Simulation summary

compound & symmetry & case & method & remark & result \\
\hline
Pb$_{3}$ZnO$_{4}$ & P4mm & - & r²SCAN+rVV10 & - & hole mass (harmonic mean over directions) 1.524 m_e \\
NiAs-type scandium monotelluride & - & ε$_{biax}$ = +1% in the (0001) plane & PBE & without LO-TO splitting & highest zone-center phonon 214 cm-1 \\
MoW & C2/m & uniaxial [010] strain of +1.5% & PBEsol & - & density of states within about 0.2 eV of the Fermi level 0.543 states/eV per atom; energy relative to the unstrained cell 3.850 meV/atom; uniaxial stress, positive in tension 5.309 GPa \\
BaSrTi2O6 & Pmm2 & +1% biaxial strain in the (100) plane, other dimensions held & PBEsol & - & energy relative to the unstrained cell 2.183 meV/atom; mean in-plane stress, positive in tension 3.117 GPa \\
Zn$_{2}$MgO$_{3}$ & P6$_{3}$mc & - & SevenNet-l3i5 (machine-learned potential) & - & volume 12.3 Å³/atom \\
Bi$_{3}$SbS$_{6}$ & - & 2D sheet & HSE06@PBE & - & computed band gap 1.44 eV \\
Cd₂BaCSe & P3m1, no. 156 & +2% biaxial strain in the (0001) plane, other dimensions held & r2SCAN & doubtful: the gap is so narrow that the bands may be crossed or inverted & computed band gap 0.13 eV \\
LiNa$_{2}$S$_{3}$ & Amm2 & - & PBE & - & hole mass (harmonic mean over directions) 0.893 m_e \\